r2SCAN+U predicts that Ca4CoO6 (#167) has a bulk modulus of 124 GPa.
r2SCAN+rVV10 gives Br8Ca3In2 (#12) a density of 3.52 g/cm³, an energy above competing phases of 40 meV/atom and a cohesive energy of 3.61 eV/atom.
r2SCAN predicts that AgIn2Sc (#123) has a net magnetic moment of 0.0 μB/atom.
r2SCAN+rVV10 gives B12U (#225) a shear modulus of 235 GPa and a Young's modulus of 528 GPa.
r2SCAN gives Nb2O8Sr3 (#166) (gap: G0W0, wavelength: 589, thickness: 500) a calculated Kane energy of the transition across the least direct gap of 0.00 eV.
r2SCAN+rVV10 predicts that Nd4Te3Zn (#65) has a density of 6.91 g/cm³, an energy above competing phases of 20 meV/atom and a states at Fermi level of 0.38 per eV per atom.
r2SCAN+U gives the (2 1 1) facet of AsMo15O48Y16 (#2) a surface energy of 1.6 J/m2.
r2SCAN+U predicts that CaMnO4Sn (#62) has a formation energy of -2.3 eV/atom.